Simulation summary

Crystal & Symmetry & Functional & Nearest neighbours (Pt–O) [Å] & Nearest neighbours (Zn–O) [Å] & Nearest neighbours (Na–O) [Å] \\
\hline
PtZnNa2O4 & No. 10 & DFT-r2SCAN & 2.04 & 2.11 & 2.31 \\